DFT results

1. SrMgBe2F8 (C2/m): r2SCAN+SOC valence-band spin-splitting energy 0.00 meV, valence-band spin-splitting coefficient α 0.00 eV Å, spin-orbit-induced spin splitting in the conduction band 0.00 meV, spin-splitting strength α in the conduction band 0.00 eV Å
2. ZrSc3Ag3Te8 (No. 166): r2SCAN+rVV10 Vzz at the Zr nucleus -1.69 ×10²¹ V/m², EFG asymmetry parameter η at the Zr site 0.00, unsigned quadrupole coupling constant (QCC) of Zr 7.19 MHz, highest zero-field quadrupole resonance frequency of the Zr nuclei 2.16 MHz
3. Rb2KNiF6 (I4/mmm): r2SCAN+U magnetic moment at the Ni site 0.89 μB
4. C15H19ClO3 (No. 2): r2SCAN+rVV10 calculated VBM–CBM gap 3.30 eV
5. BaCa2BiAs (P4mm): r2SCAN+rVV10 Pugh's ratio B/G 2.64, P-wave velocity VP 3.11 km s⁻¹, transverse elastic wave velocity vt 1.56 km s⁻¹, Debye sound velocity vD 1.75 km s⁻¹, θ_Debye 152 K, minimum lattice thermal conductivity κ_min 0.30 W/mK
6. Bi6VO16P2 (No. 5): r2SCAN+U elastic stiffness C44 38.0 GPa, elastic stiffness C55 46.8 GPa, elastic stiffness C66 21.2 GPa, elastic stiffness C15 -16.4 GPa, elastic stiffness C25 -6.3 GPa, elastic stiffness C35 -14.1 GPa
7. AgAu4Zn2Al (R-3m): r²SCAN ΔHf -0.22 eV per atom
8. SrPtF5 (C2/c): r²SCAN density of states at the Fermi energy 0.12 per eV per atom
9. Cu2Pt3La (No. 191): r²SCAN elastic stiffness C11 270 GPa, elastic stiffness C12 121 GPa, elastic stiffness C13 109 GPa, elastic stiffness C33 289 GPa, elastic stiffness C44 60.3 GPa
10. Ca6N3I2Cl (No. 164): r²SCAN first-neighbor distance r(Ca–N) 2.48 angstrom, first-neighbor distance r(Ca–Cl) 2.97 angstrom, first-neighbor distance r(Ca–I) 3.27 angstrom
11. Pu2NaRb3Se6 (No. 12): r2SCAN+rVV10 shifted to the HSE06 gap refractive index n for 589 nm light polarised at 18° to the c axis 2.37, real part of the refractive index at 589 nm with the electric field 20° off the b axis 2.96, n(589 nm) at 15° from the a axis 3.16
12. Zn9Ag2Y (No. 166): r²SCAN elastic stiffness C11 158 GPa, elastic stiffness C12 69.3 GPa, elastic stiffness C13 51.1 GPa, elastic stiffness C33 167 GPa, elastic stiffness C44 34.8 GPa, elastic stiffness C14 7.8 GPa
13. InAgSc (No. 187): r²SCAN abs. cross section per particle volume (small sphere in water, 400–700 nm) 20 μm²/μm³, abs. cross section per particle volume (small sphere in water, 700–1350 nm) 4.3 μm²/μm³
14. NbTi3O8 (No. 12): r2SCAN+U elastic stiffness C44 110 GPa, elastic stiffness C55 222 GPa, elastic stiffness C66 110 GPa, elastic stiffness C15 -3.2 GPa, elastic stiffness C25 -27.5 GPa, elastic stiffness C35 -1.1 GPa
15. Mo5Fe4CoSr10O30 (No. 1): r2SCAN+U magnetic moment at the Co site -2.61 μB
16. half-Heusler RhTiSb: r²SCAN calculated VBM–CBM gap 0.94 eV
17. Na2InAlTe4 (I-4): r2SCAN+rVV10 energy offset between the first and second valence bands 0.36 eV
18. La2Te2S (No. 36): r2SCAN+rVV10 electron band mass 0.62 m0
19. Mg2Ca3 (No. 127): r²SCAN 3d-projected local density of states at the Fermi level per eV per calcium atom 0.83
20. Zn11IrMg17 (No. 8): r²SCAN total DOS at the Fermi energy calculated with SOC 0.28 per eV per atom, cohesive energy with SOC 1.90 eV per atom
21. HfTl2Br2Cl4 (No. 12): r2SCAN+rVV10 hole eff. mass (b direction) 1.2 m0, valence-band hole effective mass at an angle of 11° to the reciprocal axis a* 1.7 m0, hole effective mass at 11° from the c axis 2.2 m0
22. Pd2AuSn4 (C2/m): r²SCAN imaginary part of the interband dielectric function at 3 eV 11, imaginary part of the interband dielectric function at 5 eV 5.2
23. silicon monoselenide (No. 74): r2SCAN+rVV10 shifted to the HSE06 gap index of refraction for a-polarized light (589 nm) 2.86, refractive index nb at 589 nm 2.24, c-axis refractive index at 589 nm 2.66
24. ZnMn2C (No. 194): r²SCAN ΔHf -0.08 eV per atom
25. Fe6BP (C2): r²SCAN volume magnetization μ0M 1.98 T, Fermi-level spin polarization -46 %
26. MoTiSr2O6 (No. 12): r2SCAN+U electron effective mass me* along the b direction 0.49 m0, electron mass 2° off the a-axis 0.52 m0, electron effective mass at 2° from c* 4.6 m0
27. Y3RuIr2In2Sn (Amm2): r²SCAN imaginary part of the interband dielectric function at 0.5 eV 84, imaginary part of the interband dielectric function at 0.75 eV 64, imaginary part of the interband dielectric function at 1 eV 32, imaginary part of the interband dielectric function at 1.25 eV 24, imaginary part of the interband dielectric function at 1.5 eV 23, imaginary part of the interband dielectric function at 2 eV 16
28. PdNi6W (No. 123): r²SCAN net magnetization 0.00 μB per atom
29. Zr3Ni2 (Immm): r²SCAN bare Drude plasma energy 3.80 eV, smallest principal Drude plasma energy ħω_p 3.05 eV, lowest-energy plasmon 16.08 eV, plasmonic quality factor −ε1/ε2 at 633 nm 0.16, solar-weighted absorptance of an optically thick sample 38 %, daylight transmission at 10 nm thickness 21 %
30. SnCe2Cs2Se6 (No. 12): r2SCAN+rVV10 Cs 5p orbital occupancy per atom 6.0, occupied Cs 5p band center relative to the valence band maximum -8.57 eV, Ce 5d orbital occupancy per atom 2.1, Ce 4f orbital occupancy per atom 1.0, occupied Ce 4f band center relative to the valence band maximum -1.11 eV, Sn 5s orbital occupancy per atom 1.9
31. InPb2KCl6 (No. 146): r2SCAN+rVV10 shifted to the HSE06 gap index of refraction at 589 nm for light polarized perpendicular to the c-axis 2.07, c-axis refractive index at 589 nm 2.08
32. Rh2La2Si (No. 15): r²SCAN bulk resistivity times mean free path along the axis where the product is largest 31.1 ×10⁻¹⁶ Ω m²